{"compound": "tetragonal HgThAs2O8", "space_group": "I-4, #82", "method": "r2SCAN+rVV10", "formation energy [eV per atom]": -2.0}
{"compound": "monoclinic potassium copper scandium telluride (KCuSc2Te4)", "space_group": "P2/m, #10", "method": "r2SCAN+rVV10", "energy above competing phases [meV/atom]": 14}